Simulation summary

DFT-PBE gives ordered CdSe0.5Te0.5 (P3m1, No. 156) a lowest q = 0 optical phonon frequency ν_opt (minus sign if imaginary) of 30.19 cm^-1.
PET-OMat-S (machine-learned potential) predicts that Au1 Co1 Mn2 P2 (Pmn21, No. 31) has a lowest q = 0 optical phonon frequency ν_opt (minus sign if imaginary) of 13.91 cm^-1.
SevenNet-0 (machine-learned potential) gives Al4 N2 P1 Sb1 (P3m1, No. 156) a lowest q = 0 optical phonon frequency ν_opt (minus sign if imaginary) of 34.12 cm^-1.
PET-MAD-S 1.6 (machine-learned potential) predicts that AgNaF2 (R-3m) has a lowest q = 0 optical phonon frequency ν_opt (minus sign if imaginary) of 82.33 cm^-1.